DFT results

According to HSE06, Li2SbNbO6 (#146) has a calculated smallest direct gap of 4.467 eV.
According to LDA, a nanosheet of InSbSe2Te has a calculated smallest direct gap of 1.118 eV.
According to LDA, CaPbTi2O6 (#99) has a calculated smallest direct gap of 2.739 eV.
At the GW (G0W0@PBE) level, ordered Hg0.25Zn0.75S (#156) (+1.5% biaxial strain in the (0001) plane) shows a calculated smallest direct gap of 1.462 eV.
At the PBE0@PBE level, WZ AlAs (on the lattice of GaAs) shows a calculated smallest direct gap of 3.198 eV. Measurements on unstrained AlAs (F-43m) find a smallest direct gap of 3.0 eV (298 K).
At the HSE06@PBE level, Li2HfWS6 (#146) shows a calculated smallest direct gap of 1.574 eV.
At the GW (G0W0@PBE) level, half-Heusler TiCoAs (F-43m) (+4.5% shear strain between [001] and [110]) shows a calculated smallest direct gap of 2.349 eV.
At the GGA-PBEsol level, Li2HfO3 (#12) (+3% biaxial strain in the (001) plane, other dimensions held) shows a calculated smallest direct gap of 4.431 eV.
At the HSE06@PBE level, HfS2 (#186) shows a calculated smallest direct gap of 2.951 eV.
At the HSE06 level, CuAlSi2O6 (C2/c) shows a calculated smallest direct gap of 4.475 eV.
At the HSE03 level, K2ZnH2Br2 (#123) shows a calculated smallest direct gap of 3.752 eV.
At the HSEsol level, K3Cu3As2 (#166) (-3% biaxial strain in the (0001) plane) shows a calculated smallest direct gap of 1.926 eV.
At the B3LYP level, Ge2Bi2Te5 (#8) shows a calculated smallest direct gap of 0.742 eV.
At the HSE06@PBE level, ordered Cd0.5Zn0.5S (#115) (on the lattice of CdZnSe2) shows a calculated smallest direct gap of 2.017 eV.
At the GGA-PBE level, Y2Si2O7 (#11) (+1% uniaxial strain along [100]) shows a calculated smallest direct gap of 5.552 eV.
According to HSE06@PBE, a nanosheet of ordered WS0.5Se1.5 (+1.6% uniaxial strain in its plane, at right angles to a shortest lattice vector, other dimensions held) has a calculated smallest direct gap of 1.943 eV.